Calculated properties

According to r2SCAN, S incorporated on the O sublattice (next to 3 Sc) in orthorhombic BaSc2O4 in Cmcm, #63 (1 in 24) has an a of 3.323 Å, a b lattice parameter of 10.82 Å, a lattice constant c of 10.95 Å, an average distance from the dopant site to its 3 nearest neighbors of 2.434 Å and a ΔV/V (per-atom volumes) of 4.241 %. According to r2SCAN, orthorhombic Nb2WMo4 in Fmm2, #42 has an a of 3.186 Å, a b lattice parameter of 4.521 Å and a lattice constant c of 31.60 Å. At the HSE06 level, N substituting for O (site 1 of 3) in AlHfNbO6 in P42nm (8.33% N) shows an a of 4.666 Å, a lattice constant c of 9.154 Å, an average distance from the dopant site to its 3 nearest neighbors of 2.077 Å and a ΔV/V (per-atom volumes) of 0.847 %. According to r2SCAN, hexagonal CaCdPH in P63mc, #186 has an a of 4.238 Å and a lattice constant c of 9.781 Å. At the r2SCAN level, Sc incorporated on the Al sublattice (6-fold site) in trigonal Cu2Al3 in P-3m1, #164 (1 in 27) shows an a of 4.138 Å, a lattice constant c of 4.977 Å, an average distance from the dopant site to its 6 nearest neighbors of 2.612 Å and a ΔV/V (per-atom volumes) of 1.419 %. At the r2SCAN+rVV10 level, Se substituting for Ge in hexagonal GeSb4Te7 in P-3m1 (1 in 4) shows an a of 4.280 Å, a lattice constant c of 23.84 Å, an average distance from the dopant site to its 6 nearest neighbors of 3.036 Å and a ΔV/V (per-atom volumes) of -0.597 %. At the PBEsol level, tetragonal SrCoNiP2 in I-4m2, #119 shows an a of 3.798 Å, a lattice constant c of 11.13 Å, a crystal density of 5.526 g/cm3, a nearest-neighbor distance averaged over all atoms of 2.397 Å and a shortest interatomic distance of 2.206 Å. At the r2SCAN level, Li incorporated on the In sublattice in InSb (1 in 16) shows an a of 6.523 Å, an average distance from the dopant site to its 4 nearest neighbors of 2.690 Å and a ΔV/V (per-atom volumes) of -1.546 %. At the r2SCAN level, Re incorporated on the Si sublattice (site 2 of 2) in Fe2P-type Pd2Si (5.56% Re) shows an a of 6.567 Å, a lattice constant c of 3.422 Å, an average distance from the dopant site to its 9 nearest neighbors of 2.646 Å and a ΔV/V (per-atom volumes) of 0.682 %. At the r2SCAN+D3(BJ) level, Ga incorporated on the Ti sublattice in monoclinic TiS3 in P21/m, #11 (1 in 8) shows an a of 5.015 Å, a b lattice parameter of 3.435 Å, a lattice constant c of 8.864 Å, an average distance from the dopant site to its 8 nearest neighbors of 2.712 Å and a ΔV/V (per-atom volumes) of 2.719 %. At the r2SCAN+D3(BJ) level, hexagonal TaMo3Se8 in P-6m2, #187 shows an a of 3.342 Å and a lattice constant c of 25.90 Å. According to r2SCAN, Pb incorporated on the As sublattice (site 1 of 2) in monoclinic TaNbAsP in Cc, #9 (1 in 8) has an a of 9.687 Å, a b lattice parameter of 9.681 Å, a lattice constant c of 6.258 Å, an average distance from the dopant site to its 6 nearest neighbors of 2.754 Å and a ΔV/V (per-atom volumes) of 1.679 %.